Calculated properties

Crystal & Case & Method & Length of the C–Al bond formed in the reaction, in the product geometry [Å] \\
\hline
α-AlF₃(01-12) carrying one AlF₃ adspecies & ligand transfer F* + AlCl(CH3)2 → CH3* + AlFCl(CH3), which hands CH3 to the added Al atom (originally bonded to 5 F), 1.92 nm² supercell & r²SCAN+rVV10 & 1.91 \\